Calculated properties

With r²SCAN+rVV10, we obtain for orthorhombic YAuSe₂ [Pmn2₁] a principal component of the electric field gradient at the yttrium site of 3.57 ×10²¹ V/m² and an asymmetry parameter of the electric field gradient at Y of 0.08.
With r²SCAN, we obtain for tetragonal Cr₃Ni₁₂Al [P4/mmm] (remark: metallic, and in good metals electrons carry most of the heat) a B/G ratio of 2.00, a speed of longitudinal sound waves of 6.23 km/s, a shear sound velocity of 3.41 km/s, a Debye-averaged speed of sound of 3.80 km/s, a Debye temp. of 510 K and a minimum lattice contribution to the thermal conductivity of 1.5 W/mK.
With r²SCAN, we obtain for monoclinic Na₃BiSc₂Se₆ [C2/m] an E above hull of 10 meV atom⁻¹, an atomisation energy per atom of 3.90 eV atom⁻¹, a volumetric mass density of 4.78 g/cm^3 and a formation energy E_f calculated with spin–orbit coupling (SOC) of -1.475 eV atom⁻¹.
Calculations on cubic PbHg₃F₈ [Pm3̄m] with r²SCAN yield a ΔE_f of -1.85 eV atom⁻¹.